formula  space group  method  Debye temperature derived from elastic moduli [K]
VGeP  I4mm  N12  634.8
ZrSi5N8  R-3m  PBEsol  1007
InZr2N  R-3m  r²SCAN  416.3
HgSn2MgSe4  P2/m  PBEsol  198.8
MgZnHg2S4  I-42m  PBEsol  219.6
diindium pentatelluride (In2Te5)  I4/m  LDA  171.8
Mg2RbKAs2  P4mm  PBEsol  255.7
ZnC4H4Se4  C2  PBEsol  209.2
Ti2WAl9  Fmmm  PBEsol  616.2
CdBePo2  Pmn2_1  PBEsol  168.2
InCuLaSr  F-43m  PBEsol  185.7
Ta3W6Ti2Nb  Immm  PBEsol  281.3
Co4MnSc  F-43m  PBEsol  406.1
ZnTi2Ge  I4/mmm  HSE06  461.7
AuK2As  Cmcm  PBEsol  160.1
ZnSrSbH  P3m1  PBEsol  298.1
Sn2Si5C  Cmm2  PET-OMat-S (machine-learned potential)  405.3
Lu2SbTe  R3m  PBEsol  220.8
AlGaIn4N6  P3m1  PBEsol  439.4
MgZnSe2  P3m1  PBEsol  244.5
Ge9Sn5  R3m  PBEsol  267.3
CdNaRbO2  C2/m  PBEsol  192.9
M'-lutetium orthotantalate  P2/c  PET-OMAD-S (machine-learned potential)  346.6
CdMgLi2N2  R3m  PBEsol  528.8
Ca2SrAs2  P-3m1  r²SCAN  274.3
YSc3In2N6  P3m1  HISS  683.1
LuHOSe  P21/m  PBEsol  266.2
Ti2W  I4/mmm  r²SCAN  273.6
HfZrCN  Pmm2  PBEsol  553.5
YCd2AsO6  R3  PBEsol  474.4
Zn2BeS2Se  P3m1  PBEsol  368.7
AlGaInP3  Pmm2  PET-OMat-S (machine-learned potential)  388.0